formula; symmetry; system; functional; Bader charge of N (one atom 0.8 Å from the defect's centre) [e]; Bader charge of N (one atom 2.1 Å from the defect's centre) [e]; Bader charge of N (one atom 2.2 Å from the defect's centre) [e]; Bader charge of Si (mean over 2 atoms 2.6 Å from the defect's centre) [e]; Bader charge of N (one atom 2.7 Å from the defect's centre, the lower in value of 2 sorts there) [e]; Bader charge of N (one atom 2.7 Å from the defect's centre, the higher in value of 2 sorts there) [e]
β-Si₃N₄; P6₃/m, hexagonal; germanium-phosphorus pair (Ge_Si–P_Si), charge +1; r2SCAN meta-GGA; -2.08; -2.25; -2.10; 3.11; -2.27; -2.09